r2SCAN meta-GGA gives Ba2Ti2SiO8 (Pc) a magnetic moment of 0.00 μB/atom.
DD-r2SCANH with spin-orbit coupling predicts that Ag3MoO3F3 (R3) has a theoretical energy gap of 4.03 eV.
r2SCAN, from the optical spectrum gives PbNbS2 (P63/mmc) an intraband plasma frequency of 3.80 eV.
r2SCAN meta-GGA gives CaPt2O4 (P42/mmc) (remark: the magnetic order is undecided) a maximum atomic magnetic moment μ_max of 0.10 Bohr magnetons, a magnetisation μ_0M of 0.07 T, a magnitude of the spin polarization at the Fermi level of 26 % and an energetic preference for ferromagnetism over the lowest-lying alternative ordering of 2 meV per magnetic atom.
r2SCAN meta-GGA gives Li2CuSn2 (I41/amd) a magnetic moment of 0.00 μB/atom.
r2SCAN+rVV10 gives SrSb3 (Pm-3m) a heat of formation of -0.47 eV per atom.
HSE06 hybrid DFT gives TlGe3TeI5 (P3m1) a theoretical energy gap of 1.28 eV.
r2SCAN+rVV10 predicts that CaBeI4 (Cmcm) has an average volume per atom of 36.6 Å3/atom.
DFT-LDA predicts that NaTlI2 (I4/mcm) has an average volume per atom of 32.3 Å3/atom.
HSE06 hybrid DFT gives Si2O3F2 (Cc) a theoretical minimum vertical gap between the valence and conduction bands of 8.08 eV.
r2SCAN meta-GGA gives NaNbSi2O7·3H2O (Cc) a heat of formation of -2.03 eV per atom.
DFT (PBEsol) gives PrIr2Si2 (P4/nmm) a constant-volume pressure rise per kelvin at 300 K from DFT-PBEsol of 3.81 MPa/K and an absolute value of the mean linear thermal expansion coefficient at 300 K (PBEsol) of 6.9 ×10⁻⁶ K⁻¹.